{"formula": "tetragonal FeIrRhW", "sg": "#119", "xc": "PET-OMat-S (machine-learned potential)", "lowest Γ-point phonon frequency excluding acoustic modes (imaginary reported as negative) [cm-1]": 127.3}
{"formula": "tetragonal Al4Co3Ru", "sg": "#123", "xc": "LDA", "remark": "doubtful: it includes the strain energy of another functional's geometry", "formation energy from the elements [eV per atom]": -0.63}
{"formula": "cubic AlCu2Pt", "sg": "#216", "xc": "r2SCAN", "atomic volume [Å3/atom]": 13.1}
{"formula": "ScPt2Sn", "sg": "P63/mmc", "xc": "r2SCAN", "formation energy from the elements [eV per atom]": -1.02}
{"formula": "Al6P5As", "sg": "P-4m2", "xc": "LDA", "remark": "doubtful: it includes the strain energy of another functional's geometry", "formation energy from the elements [eV per atom]": -0.58}
{"formula": "RuIr2", "sg": "P-3m1", "xc": "r2SCAN", "electrical resistivity at 300 K [μΩ·cm]": 7.3}
{"formula": "orthorhombic Al2GaN4Sc", "sg": "#65", "case": "ε_[100] = +1.5%, uniaxial", "xc": "HSE06", "atomic volume [Å3/atom]": 9.4}
{"formula": "orthorhombic ordered Hf0.2Zr0.8", "sg": "#71", "case": "+2% (010) biaxial strain", "xc": "r2SCAN", "a-axis length [angstrom]": 3.196, "b lattice parameter [angstrom]": 5.013, "lattice parameter c [angstrom]": 14.69, "density [g/cm3]": 7.665, "⟨dNN⟩ [angstrom]": 2.983, "minimum distance from Zr to its nearest neighbors [angstrom]": 2.922}
{"formula": "trigonal Ba2BrClH2O2", "sg": "#156", "xc": "PBEsol", "remark": "without LO-TO splitting", "highest-frequency Γ mode without LO–TO splitting [cm-1]": 3635}
{"formula": "tetragonal Co4Zn", "sg": "#87", "case": "under an applied pressure of 8 GPa", "xc": "r2SCAN", "atomic volume [Å3/atom]": 10.8}
{"formula": "rhombohedral H6PdSr", "sg": "#166", "xc": "r2SCAN", "lowest Γ-point phonon frequency excluding acoustic modes (imaginary reported as negative) [cm-1]": 88.82, "average ε∞": 4.812, "isotropically averaged refractive index n(λ → ∞)": 2.194, "birefringence Δn (ne − no)": 0.048}
{"formula": "rocksalt MgSe", "case": "ε_[111] = -3%, uniaxial", "xc": "LDA", "atomic volume [Å3/atom]": 19.8}
{"formula": "trigonal AuCuPdSn2", "sg": "#156", "xc": "PET-MAD-S 1.6 (machine-learned potential)", "atomic volume [Å3/atom]": 18.9}
{"formula": "tetragonal Al3As2Sb", "sg": "#119", "xc": "PBEsol", "remark": "doubtful", "low-frequency dielectric constant": 12.5}
{"formula": "VWGe2Si2", "sg": "C2/m", "case": "on the lattice of TaWGe2Si2", "xc": "HSE06", "density of states within about 0.2 eV of the Fermi energy [states/eV per atom]": 0.298}
{"formula": "InGa3BBi5", "sg": "R3m", "xc": "HSE06", "density of states within about 0.2 eV of the Fermi energy [states/eV per atom]": 0.084}
{"formula": "SnBr2I2", "sg": "C2/c", "case": "at 1.5 GPa", "xc": "HSE06+D3(BJ)", "calculated bandgap [eV]": 2.83}
{"formula": "rhombohedral ordered GeS0.75Te0.25", "sg": "#160", "xc": "r2SCAN", "calculated direct band gap [eV]": 0.955}
{"formula": "monoclinic Ag3O6ScY2", "sg": "#12", "xc": "r2SCAN", "average ε∞": 4.858, "isotropically averaged refractive index n(λ → ∞)": 2.204}
{"formula": "hexagonal Ca5Mg", "sg": "#187", "xc": "MS1", "calculated bandgap [eV]": 0.00}
{"formula": "tetragonal CuSi2", "sg": "#123", "xc": "PET-OMat-S (machine-learned potential)", "lowest Γ-point phonon frequency excluding acoustic modes (imaginary reported as negative) [cm-1]": 79.57}
{"formula": "L12 NbRu3", "sg": "#221", "case": "-2.4% (111) biaxial strain", "xc": "r2SCAN", "lowest Γ-point phonon frequency excluding acoustic modes (imaginary reported as negative) [cm-1]": 139.1}
{"formula": "monoclinic GaNb5", "sg": "#10", "case": "ε_[100] = +1.5%, uniaxial", "xc": "HISS", "calculated bandgap [eV]": 0.00}
{"formula": "rhombohedral Al2AsIn3Sb4", "sg": "#160", "xc": "vdW-DF2", "remark": "without LO-TO splitting", "highest-frequency Γ mode without LO–TO splitting [cm-1]": 310}
{"formula": "hexagonal AgCuSi", "sg": "#187", "xc": "SevenNet-0 (machine-learned potential)", "remark": "doubtful: it relaxed to a cell whose proportions differ from the given one's by over 8%", "atomic volume [Å3/atom]": 15.4}
{"formula": "InAl2Sb3", "sg": "Imm2", "xc": "PBEsol", "atomic volume [Å3/atom]": 30.8}
{"formula": "cubic LiPtSnZn", "sg": "#216", "xc": "LDA", "density of states within about 0.2 eV of the Fermi energy [states/eV per atom]": 0.257, "mean magnitude of the group velocity on the Fermi surface [10⁵ m/s]": 9.964, "VRH shear modulus G [GPa]": 29.14, "aggregate Young's modulus Y (VRH) [GPa]": 80.80, "stiffness matrix element C11 [GPa]": 130.0, "stiffness matrix element C12 [GPa]": 112.6}
{"formula": "tetragonal Ag3Ba4CuMg4", "sg": "#107", "xc": "r2SCAN+SOC", "density of states within about 0.4 eV of the Fermi energy [states/eV per atom]": 0.716}
{"formula": "hexagonal Be3Ca", "sg": "#194", "xc": "mBEEF", "remark": "doubtful: it includes the strain energy of another functional's geometry", "alloy formation energy referenced to the P63/mmc phases of beryllium and calcium [meV atom⁻¹]": 248.3}
{"formula": "Ba2HgO2Br2", "sg": "C2/m", "case": "+1.2% uniaxial strain along [001]", "xc": "r2SCAN", "lowest Γ-point phonon frequency excluding acoustic modes (imaginary reported as negative) [cm-1]": 60.85, "average ε∞": 3.609, "isotropically averaged refractive index n(λ → ∞)": 1.900}
{"formula": "trigonal Mg6PdRh2", "sg": "#164", "xc": "r2SCAN+SOC", "density of states within about 0.2 eV of the Fermi energy [states/eV per atom]": 0.259}
{"formula": "tetragonal MgNiSc2", "sg": "#123", "xc": "HSE06", "atomic volume [Å3/atom]": 19.8}